Calculated properties

With r2SCAN, we obtain for AgCo2La2 (Cmmm, #65) a quadrupole coupling size (Co) of 29.5 MHz, a highest NQR line (Co) of 6.16 MHz, a field gradient Vzz (Ag) of -11.6 ×10²¹ V/m² and a field gradient's asymmetry (Ag) of 0.13.
With r2SCAN, we obtain for As3Ca2MgRh4 (P-4m2, #115) a quadrupole coupling size (Mg) of 0.911 MHz and a highest NQR line (Mg) of 0.273 MHz.
With r2SCAN, we obtain for KO8SbV2 (Pnma, #62) a quadrupole coupling size (Sb) of 11.6 MHz and a highest NQR line (Sb) of 3.49 MHz.
With r2SCAN, we obtain for Ca2Rh3PdGa4 (P-4m2) a quadrupole coupling size (Pd) of 155 MHz and a highest NQR line (Pd) of 46.4 MHz.
Calculations on MgPd2Pt4 (C2/m, #12) with r2SCAN yield a quadrupole coupling size (Pd) of 41.5 MHz and a highest NQR line (Pd) of 12.4 MHz.
Calculations on CaGe2Ir2 (I4/mmm, #139) with r2SCAN yield a quadrupole coupling size (Ge) of 18.1 MHz and a highest NQR line (Ge) of 3.02 MHz.
With r2SCAN, we obtain for GaMg2PdZn (P21/m, #11) a quadrupole coupling size (Zn) of 12.4 MHz, a highest NQR line (Zn) of 3.68 MHz, a field gradient Vzz (Ga) of 6.86 ×10²¹ V/m², a field gradient's asymmetry (Ga) of 0.29, a quadrupole coupling size (Ga) of 28.4 MHz and a highest NQR line (Ga) of 14.4 MHz.
Calculations on SrMg2Sb2 (P-3m1) with r²SCAN+rVV10 yield a quadrupole coupling size (Mg) of 0.236 MHz, a highest NQR line (Mg) of 0.071 MHz, a field gradient Vzz (Sb) of 0.181 ×10²¹ V/m², a field gradient's asymmetry (Sb) of 0.00, a quadrupole coupling size (Sb) of 2.38 MHz and a highest NQR line (Sb) of 0.713 MHz.